{"compound": "Si(100)-(2×1), with one F on each dimer atom", "system": "I atom (bonded to Si of the surface) of reacted SiH2I2 (split into FH2ISi (with F from the slab, with no bond to the surface) and I (on Si)), coverage 0.85 per nm²", "method": "r2SCAN+rVV10", "remark": "other products may be lower", "iodine–silicon bond distance to the surface [Å]": 2.45, "vertical distance above the highest heavy atom of the adsorbate-free surface [Å]": 0.8}